DFT results

L12 Fe3Pt (Pm-3m, no. 221), -1.2% (001) biaxial strain; r2SCAN; electronic DOS in a window of about ±0.2 eV centered on the Fermi energy 0.900 states/eV per atom; average Fermi velocity 3.295 10⁵ m/s; spin polarization near the Fermi level -72.94 %; highest spin moment of any atom 3.012 Bohr magnetons [observed: unstrained Fe3Pt (ordered fcc, Pm-3m): ordered moment = 2.7 μB (for Fe)]
ThPt2Ge2 (P4/nmm, no. 129), +1% (001) biaxial strain; r²SCAN+D3(BJ) (remark: doubtful); energy difference ΔE with respect to the unstrained lattice 2.051 meV per atom
Ge3N2P2 (P2_1/m, no. 11); PET-OMat-S (machine-learned potential); E_form 0.19 eV per atom
ordered Sc0.5In0.5N (C2/m, no. 12), under +2.25% shear between [100] and [010]; PBEsol; mean NN distance 2.239 Å; distance from scandium to the closest atom in its first coordination shell 2.207 Å; d_max from Sc to its first coordination shell 2.316 Å
Ba2CuS3 (P-6); PBE; V/N 35.6 Å^3/atom
KPb2 (Fd-3m, no. 227); SevenNet-0 (machine-learned potential); incompressibility 21 GPa
ZrRuN2 (R-3m, no. 166), +3% axial strain along [11-20] at fixed cross-section; PBEsol; mean NN distance 2.175 Å; distance from ruthenium to the closest atom in its first coordination shell 2.152 Å; d_max from Ru to its first coordination shell 2.184 Å
ordered In2Sn0.5Si0.5O5 (Amm2, no. 38); SevenNet-0+D3(BJ) (machine-learned potential); V/N 13.5 Å^3/atom
SrSc2SnO6 (R32, no. 155); MACE-MPA-0 (machine-learned potential) (remark: without LO-TO splitting); highest Γ-point phonon frequency 703 cm^-1
La2LuAlO6 (Cm, no. 8); SevenNet-l3i5 (machine-learned potential) (remark: without LO-TO splitting); highest Γ-point phonon frequency 593 cm^-1
EuZnAlP2 (P2/m, no. 10); PBE; total magnetic moment per atom 1.40 μ_B/atom
W3TaO8 (P2/m); PET-OMAD-S (machine-learned potential); V/N 11.1 Å^3/atom